Computed values

NaBa2Sr2B3N6 (space group Fmmm, #69) / r2SCAN / me* 0.41 m0
KNbO3 (space group P4mm), +1% biaxial strain in the (110) plane / HSE06 (remark: doubtful) / me* 0.43 m0
MgZn5S6 (space group C222, #21) / mTASK / me* 0.26 m0
Yb4Sb2O (space group I4/mmm, #139), fixed Yb4As2O cell / r2SCAN / me* 0.12 m0
Mg2GeO4 (space group Fd-3m), at 7.5 GPa / WC / me* 0.32 m0
GeBi2Te4 (space group R-3m, #166) / TASK / me* 0.22 m0
B2 magnesium oxide, at a pressure of 16 GPa / WC / me* 0.31 m0
Yb2O2Te (space group P-3m1, #164), at a pressure of 3 GPa / HSE06 / me* 0.36 m0
ordered Sn0.5Ge0.5O2 (space group Cm, #8) / r2SCAN (remark: doubtful: two programs disagree under PBEsol) / me* 0.24 m0
AgHF2 (silver bifluoride) (space group P63/mmc, #194) / HISS / me* 0.60 m0
CdCu2I4 (space group I-42m, #121) / r2SCAN / me* 0.26 m0
KRb3Li4Te4 (space group I4mm, #107) / GLLB-SC / me* 0.29 m0